Computed values

Compound  Theory  Result
single Ni atom adsorbed on W(110) at a biaxial strain of −3%  r2SCAN+rVV10  shortest distance to an W atom at the transition state of the lowest-barrier hop 2.34 angstrom; Δz from the clean surface's topmost atom, at the saddle point of the hop with the lowest activation energy 1.91 angstrom; Bader charge at the transition state for the most favourable hop -0.28 e; magnitude of the Hirshfeld atomic spin population N↑ − N↓ of the adatom at the easiest hop's saddle point 0.00 Bohr magnetons
single W adatom on bare WC(0001), ending in W  r2SCAN+rVV10  d_min(adatom–W) at the lowest-energy adsorption site 2.52 angstrom; perpendicular height over the clean surface's highest atom, in the most favorable site 1.89 angstrom; Bader charge at the most stable site -0.18 e; abs(μ_spin) on the adatom (Hirshfeld, lowest site) 0.00 Bohr magnetons